DFT results

According to PBE, WNi (P4/mmm) (-2.4% biaxial strain in the (001) plane) has a calculated electronic band gap of 0.00 eV.
According to HSE06@PBE, lithium tellurate (Li2TeO4) (Cmcm) has a calculated electronic band gap of 3.83 eV.
According to r²SCAN, Sr3ZrTi2O9 (Cmmm) (-2.25% equibiaxial strain in (001), other strain components zero) has a calculated electronic band gap of 2.67 eV.
At the LAK level, Pt2NiSi6 (P-3m1) shows a calculated electronic band gap of 0.00 eV.
According to HSE06@PBE, NaAgCl2 (P-3m1) (-1.5% isotropic strain within the (0001) plane) has a calculated electronic band gap of 3.12 eV.
According to HSEsol, Pb3GeTeSe3 (Cm) has a calculated electronic band gap of 0.54 eV.
According to PBE, Ga3PAs2 (P63mc) (+1.6% biaxial strain in the (10-10) plane, other dimensions held) has a calculated electronic band gap of 0.18 eV.
According to PBE, Zr2CdP2 (P4mm) (at 10 GPa) has a calculated electronic band gap of 0.00 eV.
According to mBJ, TaNb2VO10 (P-4) (-3.6% isotropic strain within the (001) plane) has a calculated electronic band gap of 3.07 eV.
At the PBEsol level, cubic cesium lead trifluoride (+1% uniaxial strain parallel to [111]) shows a calculated electronic band gap of 2.31 eV.
At the MS2 level, Cd2Bi2Te5 (P-3m1) shows a calculated electronic band gap of 0.00 eV.
According to PBE, Hf4SSe6Te (Pm) has a calculated electronic band gap of 0.00 eV.